First-principles data

At the r²SCAN level, hexagonal Sc6NiSb2 (P-62m, hexagonal) shows a number of electrons in occupied 3d states per Sc atom of 1.9, a centre of gravity of the occupied Sc 3d states with respect to the Fermi energy of -1.61 eV, a number of electrons in occupied 3d states per Ni atom of 8.8, a centre of gravity of the occupied Ni 3d states with respect to the Fermi energy of -2.24 eV, a number of electrons in occupied 5s states per Sb atom of 1.6 and a centre of gravity of the occupied Sb 5s states with respect to the Fermi energy of -10.16 eV.
At the r2SCAN+rVV10 level, trigonal Cs3RbTl2H6 (P-3m1, trigonal) shows a m*_DOS (electrons) of 0.60 m_0, an effective density of states in the conduction band at room temperature of 1.2e+19 cm⁻³, an energy separation between the two lowest conduction bands of 1.13 eV, a hole eff. mass of 0.54 m_0, a valence band DOS mass of 0.57 m_0 and a valence band effective density of states Nv at room temperature of 1.1e+19 cm⁻³.
At the r²SCAN level, YCo2Al3 (Cmcm) shows an average partial charge on yttrium by Bader partitioning of 1.58 e, an average partial charge on cobalt by Bader partitioning of -2.63 e and an average partial charge on aluminum by Bader partitioning of 1.22 e.
According to r²SCAN, tetragonal ZrFePt2 (I4/mmm, tetragonal) has a real dielectric function ε1(633 nm) of 5.5 and an optical dielectric constant (imaginary part, 633 nm) of 29.
At the r²SCAN level, tetragonal LaPdGa2Al4 (P4/mmm, tetragonal) (remark: metallic, and in good metals electrons carry most of the heat) shows a Wiedemann–Franz electronic thermal conductivity at room temperature of 46 W/(m K), a Pugh's ratio B/G of 1.62, a speed of longitudinal sound waves of 5.68 km s⁻¹, a transverse sound velocity of 3.31 km s⁻¹, a mean sound speed of 3.67 km s⁻¹, a Debye temperature of 410 K and a minimal lattice thermal conductivity (k_min) of 0.96 W/(m K).
At the r²SCAN level, Mg2MoGa3 (Cmcm) shows a density of states at the Fermi level of 0.21 per eV per atom.
At the r²SCAN level, tetragonal NaLiSeO4 (I-4, tetragonal) shows an E_f of -1.50 eV atom⁻¹.
According to r²SCAN, rhombohedral TlZn3GaO6 (R3m, rhombohedral) has a Ga–O nearest-neighbor distance of 1.92 Å, a Zn–O nearest-neighbor distance of 1.94 Å and a Tl–O nearest-neighbor distance of 2.26 Å.
At the r²SCAN level, cubic Ni2ZnSi (Fm-3m, cubic) shows a bare intraband plasma frequency ħω_p of 7.42 eV, a lowest plasmon frequency of 19.20 eV, a localised surface plasmon Q factor (−ε1/ε2) for 633 nm light of 0.10, a total solar absorptance of an opaque surface of 38 %, a daylight transmittance of a 10 nm film of 50 % and an average interband contribution to Im(ε) in the 800–2500 nm range of 2.0.
According to r²SCAN, orthorhombic PrIrGe (Pnma, orthorhombic) has a Vzz(Ge) of 4.68 ×10²¹ V/m², a η of the EFG at Ge of 0.82, a magnitude of e²qQ/h at the Ge site of 22.2 MHz and a highest-frequency Ge NQR line of 3.49 MHz.
At the r²SCAN level, orthorhombic CsCuPu2S4 (Cmcm, orthorhombic) shows a Cu–S nearest-neighbor distance of 2.33 Å, a Pu–S nearest-neighbor distance of 2.76 Å and a Cs–S nearest-neighbor distance of 3.39 Å.
At the r2SCAN+rVV10 level, rhombohedral Y2GeTe (R-3m, rhombohedral) shows an Y–Ge nearest-neighbor distance of 2.89 Å and an Y–Te nearest-neighbor distance of 3.15 Å.
According to r²SCAN, monoclinic Tl2HfSi2O7 (P21/m, monoclinic) has an electron effective mass m* of 0.93 m_0.
At the r²SCAN level, SrSn2Ge2 (P-3m1) shows a lightness in the CIE L*a*b* color space of 81, an a* (CIELAB colour) of -1, a CIELAB b* of -2 and a chroma (C*ab) of 3.
According to r2SCAN+rVV10, tetragonal AgAu2Te4 (I41/a, tetragonal) has a real dielectric function ε1(633 nm) of 3.0 and an optical dielectric constant (imaginary part, 633 nm) of 21.
At the r2SCAN + spin-orbit coupling level, Ag5ScF8 (I-4) shows a r2SCAN+SOC band gap of 1.07 eV.